DFT results

Calculations on Ru(acac)3* → Ru(acac)2* + acac* on Ru(0001) (acac: acetylacetonate) with rev-vdW-DF2 (remark: this method puts whole depositions too far uphill; an adsorbed state has a lower form, perhaps behind a barrier) yield an energy of reaction with all species adsorbed separately of -1.91 eV.
Calculations on the reaction Mo((CH3)3CN)2(C2H4)Cl* → Mo((CH3)3CN)2Cl* + C2H4* on Mo(110) with optB88-vdW//rev-vdW-DF2 (remark: this method puts whole depositions too far uphill) yield an energy of reaction with all species adsorbed separately of -0.22 eV.